Simulation summary

Compound; Space group; Functional; Result
C13H12AlCl3N2; P-1; HSE06; "calculated lowest direct bandgap 4.00 eV; calculated band gap with SOC 4.00 eV"
bismuth copper sulfide (BiCuS); No. 62; HSE06; "calculated lowest direct bandgap 0.36 eV; calculated band gap with SOC 0.00 eV"
Tl3At2Br; No. 71; HSE06; calculated energy band gap 2.20 eV
Ga4SnSb2Te; No. 121; r²SCAN+rVV10 shifted to the HSE06 gap; "refractive index for 589 nm light polarised normal to the c axis 5.00; refractive index n in the crystallographic c direction at λ = 589 nm 4.92"
Rb2P2S6; Immm; r²SCAN+rVV10; "electron m* (∥ c) 0.61 m0; electron effective mass along a 0.74 m0; electron effective mass along the b axis 2.8 m0"
FePd6Ga; P4/mmm; r2SCAN; mean atomic volume 14.5 Å3/atom
Pd-Ag compound Pd3Ag; No. 65; r2SCAN; "mean atoms-in-molecules (AIM) charge on Pd -0.05 e; mean atoms-in-molecules (AIM) charge on Ag 0.16 e"
barium nickel arsenide (BaNi2As2); No. 15; r2SCAN; "4p orbital population per As atom (occupied states) 4.1; normalized first moment of the occupied As 4p projected density of states about E_F -3.61 eV"
Ti2RhIn; P4/mmm; r2SCAN; magnetic moment per atom 0.00 μB per atom
Zr-Nb-Co compound ZrNbCo; No. 70; r2SCAN; "mean atoms-in-molecules (AIM) charge on Zr 1.02 e; mean atoms-in-molecules (AIM) charge on Nb 0.34 e; mean atoms-in-molecules (AIM) charge on Co -1.36 e"
TlInPo2; No. 140; r²SCAN+rVV10; "NN In–Po separation 2.92 Å; NN Tl–Po separation 3.66 Å"
cesium lithium arsenide (Cs2LiAs); No. 63; r²SCAN+rVV10; calculated energy band gap 1.33 eV